Task: estimate the an optimally tuned hybrid (PBE-based, with a spin-orbit correction) result for CuBTe2 (space group I-42d).
Answer: min. direct gap minus E_g (optimally tuned hybrid DFT) 0.00 eV

Q: What does an optimally tuned hybrid (PBE-based) give for zinc blende AlN?
A: The min. direct gap minus E_g (optimally tuned hybrid DFT) is 1.01 eV, the tuned short-range exact-exchange admixture is 29.1 % and the second central moment of the Wannier function used in the tuning procedure is 1.29 Å².